r2SCAN+rVV10 run on Bi10MnTe7 (space group #12) finished: shear modulus = 21 GPa, Young's modulus = 53 GPa
r²SCAN run on B3CSc2 (space group #63) finished: net moment = 0.00 μB/atom
r2SCAN+rVV10 run on Mg5Sn3P6Te2 (space group I-43m) finished: shear modulus = 24 GPa, Young's modulus = 63 GPa
r²SCAN run on C3Ta3W4 (space group #139) finished: density = 16.62 g/cm³, cohesive energy = 8.27 eV/atom, states at Fermi level = 0.27 per eV per atom
a learned potential, on slabs that it relaxed and DFT didn't run on 2H-CuO2Y (space group #194) finished: mean surface energy of the equilibrium shape, from slabs that a learned potential relaxed and DFT didn't = 1.17 J/m², share of the equilibrium shape on its main form of face, from slabs that a learned potential relaxed and DFT didn't = 59 %, flatness of the equilibrium shape, from slabs that a learned potential relaxed and DFT didn't = 1, elongation of the equilibrium shape, from slabs that a learned potential relaxed and DFT didn't = 1.52, sphericity of the equilibrium shape, from slabs that a learned potential relaxed and DFT didn't = 0.91
HSEsol run on Cs15CuPd8I16Cl32 (space group Cm) finished: density = 4.27 g/cm³, energy above competing phases = 24 meV/atom
r²SCAN run on (112)-oriented NbTa surface (space group #131) finished: work function = 3.90 eV
r²SCAN run on F6GaNaRbTl (space group #216) finished: bulk modulus = 51 GPa
RPBE against the same mixture relaxed again run on BaCoGeO (space group #129), compare: mixture finished: energy in RPBE above the mixture of its competing phases = 63 meV per atom
r2SCAN+rVV10 run on Ac11RaSb4Te8 (space group #164) finished: surface energy of the lowest termination of the easiest face = 0.57 J/m², work function of the lowest termination of the easiest face = 2.55 eV
RPBE run on (100)-oriented P4Sc3Zr surface (space group #221), slab: large finished: adsorption energy of O by RPBE = 0.39 eV
r²SCAN run on B4Cd3LiTlZr3 (space group #156) finished: density = 7.45 g/cm³, energy above competing phases = 69 meV/atom, cohesive energy = 4.62 eV/atom, states at Fermi level = 0.27 per eV per atom
r²SCAN run on KO3Tc (space group #65) finished: density = 4.87 g/cm³, energy above competing phases = 35 meV/atom, cohesive energy = 4.89 eV/atom, states at Fermi level = 0.17 per eV per atom
HSE06 with spin-orbit coupling run on Bi4MgS7 (space group #164) finished: calculated band gap = 0.72 eV
r2SCANh run on CuO24Sn7Sr8 (space group #2) finished: density = 6.37 g/cm³, energy above competing phases = 50 meV/atom
r²SCAN run on As6GeSi9V8 (space group #8) finished: density = 5.78 g/cm³, energy above competing phases = 46 meV/atom, cohesive energy = 4.60 eV/atom, states at Fermi level = 0.36 per eV per atom